DFT-PBEsol run on Sc4YLa3Sb4 [I4mm] finished: average volume per atom = 26.9 Å³ per atom
optB88-vdW run on TaCu3Se3Te [R3m] finished: average volume per atom = 24.3 Å³ per atom
DFT-PBEsol run on RbHgInBr6 [P312], on the lattice of CsHgInBr6 (remark: without LO-TO splitting) finished: highest phonon wavenumber at q = 0 (without LO–TO splitting) = 178 cm^-1
DD-RSH-CAM run on Zn6GeO8 [Fm-3m] finished: calculated band-gap energy = 4.80 eV